Computed values

1. trigonal ordered Hg0.5Zn0.5S (space group P3m1, no. 156), +1.6% [0001] uniaxial strain: PW91 minimum optical phonon frequency ω_min at the Γ point (imaginary modes negative) 37.91 cm^-1
2. orthorhombic lead(II) zirconate (space group Amm2, no. 38), biaxially strained by +1.5% in the (100) plane: DFT (PBEsol) minimum optical phonon frequency ω_min at the Γ point (imaginary modes negative) -61.13 cm^-1
3. tetragonal ordered BaHf0.5Zr0.5O3 (space group P4/mmm, no. 123), pressure: 4.5 GPa: DFT (PBEsol) minimum optical phonon frequency ω_min at the Γ point (imaginary modes negative) 87.20 cm^-1, ε_∞ (isotropic average) 4.835, long-wavelength index of refraction (isotropic average) 2.199, refractive index difference n_e − n_o -0.001
4. γ-indium(II) selenide (space group R3m, no. 160), -2% [0001] uniaxial strain: DFT (LDA) minimum optical phonon frequency ω_min at the Γ point (imaginary modes negative) 40.01 cm^-1
5. hexagonal close-packed yttrium, biaxially strained by +1.2% in the (0001) plane: DFT (PBE) minimum optical phonon frequency ω_min at the Γ point (imaginary modes negative) 90.65 cm^-1
6. SnSi3 (space group P3m1), at 3 GPa: GFN1-xTB (tight binding) minimum optical phonon frequency ω_min at the Γ point (imaginary modes negative) 42.54 cm^-1
7. tetragonal ordered PbSe0.5Te0.5 (space group P4mm, no. 99): DFT (r2SCAN) minimum optical phonon frequency ω_min at the Γ point (imaginary modes negative) -41.39 cm^-1
8. InGaS2 (space group P-6m2), +3% biaxial strain in the (0001) plane: MACE-MPA-0+D3(BJ) (machine-learned potential) minimum optical phonon frequency ω_min at the Γ point (imaginary modes negative) 23.84 cm^-1
9. trigonal AlBN2 (space group P3m1, no. 156): DFT (PBEsol) minimum optical phonon frequency ω_min at the Γ point (imaginary modes negative) 117.8 cm^-1, ε_∞ (isotropic average) 4.883, long-wavelength index of refraction (isotropic average) 2.210, refractive index difference n_e − n_o 0.009
10. hexagonal TiSn (space group P63/mmc, no. 194): DFT (PBEsol) minimum optical phonon frequency ω_min at the Γ point (imaginary modes negative) 44.26 cm^-1
11. hexagonal LiBaAs (space group P-6m2, no. 187): DFT (PBE) minimum optical phonon frequency ω_min at the Γ point (imaginary modes negative) 76.10 cm^-1
12. ScTaO4 (space group P-4m2), on the lattice of YTaO4: DFT (PBE) minimum optical phonon frequency ω_min at the Γ point (imaginary modes negative) -146.8 cm^-1, ε_∞ (isotropic average) 6.035